{"compound": "Cr3 Na3 Se8 V1", "space_group": "R-3m, No. 166", "method": "DFT-r2SCAN", "Cr local moment [μB]": 2.94, "V local moment [μB]": 1.53}
{"compound": "Al1 Cr2 Te4", "space_group": "Fd-3m, No. 227", "method": "r²SCAN+rVV10", "Al local moment [μB]": 0.07, "Cr local moment [μB]": 3.45, "Te local moment [μB]": -0.11}
{"compound": "Fe2Pd8Te", "space_group": "C2/m", "method": "DFT-r2SCAN", "Fe local moment [μB]": 3.51}
{"compound": "Mn1 S6 Sc1 Zr2", "space_group": "R3, No. 146", "method": "DFT-r2SCAN", "Mn local moment [μB]": 4.24, "Sc local moment [μB]": -0.06}